Simulation summary

We ran HSE06 on a Sb_Zr center in ordered Hf0.5Zr0.5O2 in P-1, no. 2 (an ordered alloy) (remark: this method missed its lab check) and found that its highest stable defect charge state is 1 e and its lowest stable charge state q is -1 e.
When an isolated pair of neutral Si and Br atoms (lowest electronic state found, spin-unrestricted) is calculated with scalar-relativistic r2SCAN, the ⟨S²⟩(R = 1.1 Å) is 0.77, the ⟨S²⟩(R = 1.2 Å) is 0.76, the ⟨S²⟩(R = 1.3 Å) is 0.76, the ⟨S²⟩(R = 1.4 Å) is 0.76, the ⟨S²⟩(R = 1.5 Å) is 0.76 and the ⟨S²⟩(R = 1.6 Å) is 0.76.
We ran LAK on r2SCAN geometries on an O atom (bonded to 2 In, 1 Ga and 1 Zn; 3.33 Å from the defect) at interstitial H (charge -1; as H on metal; nearest metals Ga at 1.7 Å, Zn at 1.7 Å, Zn at 2.8 Å, Ga at 3.1 Å and Zn at 3.2 Å) in a-InGaZnO4 (remark: such values missed their lab check; a learned potential made the glass; usually not the lowest form at this charge) and found that its oxygen-17 quadrupolar coupling C_Q is 2.20 MHz.
We ran transition-state theory on r2SCAN+rVV10 on one HF molecule in organosilicate glass (SiCOH) with CH3/Si = 1/3 (Si30C10O55H30 model) (at one cell's bottleneck, centred 2.55 Å from the nearest atom of the undisturbed glass, closest contact H to O 2.01 Å) (remark: not checked against measurements; the glass is a bond-switching model; a lower path may be missing; uncertain by an order of magnitude or more; a real film may be far more permeable) and found that its log10 of that cell's dilute-gas permeability in mol/(m s Pa) at 200 °C is -11.7 and its log10 of that cell's dilute-gas permeability in mol/(m s Pa) at 400 °C is -12.2.
When the gas-phase reaction Ni(C2H4)(CO)3 → Ni(C2H4)(CO)2 + CO is calculated with a collision-limit estimate on ωB97M-V//PBE0-D3(BJ) (remark: not checked against measurements; unsure, as CCSD(T) disagrees), the log₁₀ of the upper-bound high-pressure-limit rate coefficient in s⁻¹ at 200 °C is 11.3, the log₁₀ of the upper-bound high-pressure-limit rate coefficient in s⁻¹ at 300 °C is 12.3 and the log₁₀ of the upper-bound high-pressure-limit rate coefficient in s⁻¹ at 400 °C is 13.1.
When an O atom (bonded to 2 In and 2 Zn; 3.94 Å from the defect) at interstitial H (charge +1; as a hydroxyl; nearest metals Zn at 2.2 Å, Ga at 2.4 Å, In at 2.5 Å, In at 2.8 Å and In at 2.9 Å) in amorphous In-Ga-Zn oxide (In:Ga:Zn = 5:1:3) is calculated with HSE06 on r2SCAN geometries (remark: such values missed their lab check; a learned potential made the glass), the oxygen-17 quadrupolar coupling C_Q is 3.26 MHz.
When gaseous RhS⁺ (quintet, cation of: rhodium monosulfide) is calculated with ωB97X-D3(BJ), the internuclear separation R(Rh–S) is 2.116 Å.
When interstitial Pd in alpha-Si3N4 in P31c is calculated with r2SCAN with HSE06 band edges (remark: a lower state may be missing), the zero-phonon line for electron capture in charge state +1 is 3.97 eV, the Franck–Condon shift for electron capture at charge +1 is 0.87 eV, the average phonon energy for electron capture in charge state +1 is 71 meV, the lower limit of the Huang-Rhys parameter for electron capture at q = +1 is 12.3, the classical ΔE_b for nonradiative electron capture at charge +1 is 2.75 eV and the emission linewidth at 300 K for electron capture by the +1 charge state is 0.62 eV.
When t-ZrO2:Gd (P42/nmc) with 12.5% Gd on the cation sublattice and 3.12% charge-compensating V_O on the O sublattice (clamped to the polar phase's (111) plane at +2% biaxial strain, in its own lowest orientation, one quasi-random Zr28Gd4O62 cell) is calculated with PBEsol (remark: not checked against measurements; the tetragonal cell is distorted, and is tetragonal only on average), the average ion-clamped dielectric constant ε_∞ is 5.36.
We ran B3LYP-D4/C-PCM with no outer waters on aqueous [Mg(HO2)(H2O)5]⁺ (octahedral, singlet, ligand bound by 1 O, protonated at O; ligand, in any protonation state: peroxide) and found that its length of the O–H bond to the most positive H atom is 0.970 Å, its zero-point energy is 362.9 kJ/mol and its number of atoms coordinated to Mg is 6.
When gaseous GaFI2 (name: fluorodiiodogallium) is calculated with ωB97X-D3(BJ), the Hirshfeld charge on Ga is 0.46 e, the Hirshfeld charge on F is -0.30 e and the net charge on each I atom from Hirshfeld population analysis is -0.08 e.
When the Ru(10-11) slab with a single Al-for-Ru substitution at 2.3 Å depth is calculated with BEEF-vdW on rescaled rev-vdW-DF2 geometries (remark: the same calculation in rev-vdW-DF2 missed its lab check on pure metals), the E_sub (Al replacing Ru, solid Al and Ru as references) is -0.69 eV and the E_segr from a like site at 4.4 Å depth to this site (negative if exothermic) is 0.04 eV.
When the etch step (*Ge)SiCl3 + Cl2(g) → *GeCl + SiCl4(g) (Cl2 breaking the last Si-Ge back bond; once the site has reacted with 2 Cl2; Ge in place of two of the site's Si neighbours) on Si(100)-(2×1) surface with every surface dimer terminated by one Cl per atom (1.18 nm² cell) is calculated with HSE06-D3(BJ)//r2SCAN+rVV10 (remark: not checked against measurements; includes the strain of a crowded layer), the reaction energy from the separated reactants to the separated products is -3.74 eV.
We ran a collision-limit estimate on CCSD(T)//PBE0-D3(BJ) on the gas-phase reaction ZrF(OMe)3 → ZrF(OMe)2 + OMe (remark: not checked against measurements) and found that its log₁₀ of the upper-bound high-pressure-limit rate coefficient in s⁻¹ at 200 °C is -33.0, its log₁₀ of the upper-bound high-pressure-limit rate coefficient in s⁻¹ at 300 °C is -23.6 and its log₁₀ of the upper-bound high-pressure-limit rate coefficient in s⁻¹ at 400 °C is -17.1.
When a Ge_Hf center in zircon-type hafnium silicate (charge -1, spin 1/2, about C2v symmetry, nucleus: Si with 4 O at 1.62 to 1.63 Å, 3.5 Å from the atom with the most spin, mean of 2 alike) is calculated with r2SCAN on HSE06 geometries (remark: this charge is never the stable one; the isotropic part lacks core polarization), the ²⁹Si isotropic hyperfine coupling constant is -20.6 MHz and the silicon-29 dipolar hyperfine coupling constant (A∥ − A_iso)/2 is -1.93 MHz.
We ran B3LYP-D4/C-PCM on the first intermediate in the aqueous cleavage of the Si-O bond of Si(OH)2-O in the ring Si(OH)2O(SiH2O) (a cluster model of strained SiO2) by water (3 further explicit waters, in pure water, associative path; at this point: adduct) and found that its Si–O distance to the leaving group is 1.725 Å.
When Cd adatom on free-standing graphene with a divacancy having 4 edge C atoms substituted by O is calculated with rev-vdW-DF2 on r2SCAN+rVV10 geometries (remark: not checked against measurements), the out-of-plane migration barrier through the layer from the landing site is 2.91 eV.
We ran r2SCAN + transition-state theory on interstitial H in amorphous In-Ga oxide (In:Ga = 2:1) (180-atom sample no. 8) (remark: a learned potential made the glass; the activation energy is too high, to judge by measurements) and found that its defect diffusivity at 100 °C in charge state +1, as log10(D in cm²/s) is -19.4, its defect diffusivity at 200 °C in charge state +1, as log10(D in cm²/s) is -15.6, its defect diffusivity at 300 °C in charge state +1, as log10(D in cm²/s) is -13.1 and its defect diffusivity at 400 °C in charge state +1, as log10(D in cm²/s) is -11.4.
We ran r²SCAN on a Si_i center in tantalum disilicide in P6222, no. 180 (remark: not checked against measurements) and found that its migration volume along c is -1.8 Å3, its effective attempt frequency from the Vineyard formula, c direction is 30 THz and its unstable-mode frequency (magnitude) at the saddle point for diffusion along [001] is 1.2 THz.
When wurtzite AlN with Ca on 16.7% of the cation sites and Hf on 16.7% of the cation sites ((0001) film at 0% biaxial strain, one quasi-random Al32Ca8Hf8N48 cell) is calculated with r2SCAN+rVV10, the V per cation is 24.21 Å3, the lattice constant ratio (c/a) is 1.559, the mean u parameter is 0.3898 and the mean in-plane stress (tensile positive) is 0.0 GPa.
When a surface O atom (bonded to H and 3 Hf; 2.5 Å below the adsorbate-free surface's top heavy atom) beside reacted HCOOH (split into CHO2 (on Hf) and H (on O)) on amorphous HfO2 with 6.7 OH groups/nm² (coverage 0.84 per nm²) is calculated with r2SCAN+rVV10 (remark: one small patch, and a learned potential made the glass; other products may be lower), the length of the O–H bond is 0.97 Å, the minimum O–Hf bond length is 2.24 Å and the largest bond length d(O–Hf) is 2.40 Å.
When F in place of one Si atom in the top plane of the Si-terminated CoSi2(111) surface is calculated with rev-vdW-DF2, the F height above the topmost atoms of the clean surface is 0.30 Å, the displacement Δr of F from its nominal lattice site is 0.72 Å, the F–Co nearest-neighbour distance is 2.10 Å, the F–Si nearest-neighbour distance is 2.41 Å, the AIM atomic charge q_F is -0.70 e and the maximum atomic displacement d_max in the host is 0.09 Å.
When gaseous TiF4(AsH3) (name: (arsine)tetrafluorotitanium) is calculated with ωB97M-V//ωB97X-D3(BJ), the contribution of arsenic 4p atomic orbitals to the molecular orbital that loses an electron on vertical ionization is 60 %, the contribution of fluorine 2p atomic orbitals to the molecular orbital that loses an electron on vertical ionization is 14 %, the contribution of arsenic 4s atomic orbitals to the molecular orbital that loses an electron on vertical ionization is 11 %, the contribution of hydrogen 1s atomic orbitals to the molecular orbital that loses an electron on vertical ionization is 11 % and the r_rms (ionized orbital, vertical ionization) is 1.8 Å.
We ran HSE06 on r2SCAN geometries on an O atom (bonded to 1 In, 1 Ga and 2 Zn; 3.87 Å from the defect) at an O vacancy (charge 0; the missing O was bonded to 1 In, 1 Ga and 2 Zn; nearest metals Zn at 1.8 Å, Ga at 2.1 Å, In at 2.5 Å, Zn at 2.6 Å and Zn at 2.9 Å) in amorphous In-Ga-Zn-O (In:Ga:Zn = 1:1:2) (remark: such values missed their lab check; a learned potential made the glass) and found that its oxygen-17 quadrupolar coupling C_Q is -2.08 MHz.
We ran PBE0-D3(BJ)//ωB97X-D3(BJ) on the product complex of the gas-phase ligand exchange IrCl3 + Si2H6 → IrHCl2 + SiH3SiH2Cl (triplet) (remark: not checked against measurements; strong spin-orbit coupling is left out) and found that its enthalpy minus the summed enthalpies of the isolated reactants, all at 298 K is -150.6 kJ/mol.
We ran LAK on r2SCAN geometries on an O atom (bonded to 2 Ga and 1 Zn; to 3 Ga without the defect; 2.30 Å from the defect) at an O vacancy (charge +2; the missing O was bonded to 3 Ga; nearest metals Ga at 2.0 Å, Ga at 2.1 Å, Ga at 2.2 Å, Zn at 2.7 Å and Zn at 3.1 Å) in amorphous In-Ga-Zn-O (In:Ga:Zn = 1:2:1) (remark: such values missed their lab check; a learned potential made the glass) and found that its oxygen-17 quadrupolar coupling C_Q is 4.71 MHz.
We ran r2SCAN+rVV10//rev-vdW-DF2 on the reaction MoHCp2* → MoCp2* + H* on Mo(321) (remark: this method puts whole depositions too far uphill) and found that its Δ_rE for separately adsorbed species is -0.40 eV.
When the gas-phase reaction AlMe2(OiPr) → AlMe2(OH) + propene is calculated with transition-state theory on ωB97M(2)//PBE0-D3(BJ) (remark: not checked against measurements), the log10 k∞ (s⁻¹) at 200 °C is -15.9, the log10 k∞ (s⁻¹) at 300 °C is -10.7 and the log10 k∞ (s⁻¹) at 400 °C is -7.0.
We ran CCSD(T)//ωB97X-D3(BJ) on the gas-phase dissociative ionization e⁻ + ZnMe(NEtMe) → ZnMe + NEtMe⁺ (rearranged) + 2 e⁻ (remark: not checked against measurements) and found that its minimum energy thermochemically required for the reaction at 0 K is 8.48 eV.
We ran r²SCAN on O-site vacancy in 1:2 In:Ga amorphous oxide (cation atomic ratio) (180-atom sample no. 8) (remark: a learned potential made the glass; not checked against measurements) and found that its mean relative energy of all O-site configurations, each locally relaxed only, vs. the lowest-energy structure found, charge +2 is 2.27 eV and its width (σ) of the energy distribution over all O sites, q = +2, each only locally relaxed is 0.87 eV.
We ran r2SCAN on r2SCAN+rVV10 geometries on a C atom (bonded to H, 2 C and Hf; one of 5 alike) of intact adsorbed HfCp(NMe2)3 on clean TiN(100) (coverage 0.86 per nm²) (remark: the hole is probably overscreened in this small cell; a charge-transfer final state, so the main line may lie higher) and found that its Bader charge on C in the core-hole state, including the charge of the hole is -1.29 e and its extra electrons in the adsorbate's Bader volumes with the core hole relative to the ground state (overestimate of charge transfer) is 0.88.
When an SnS-type monolayer of GeS (at +2% biaxial strain, uniform polarization reversal at fixed lattice, at the transition state) is calculated with r2SCAN+rVV10 (remark: not checked against measurements), the minimum Ge–S distance for 5-fold coordinated Ge is 2.32 Å and the maximum Ge–S bond length for Ge with coordination number 5 is 3.48 Å.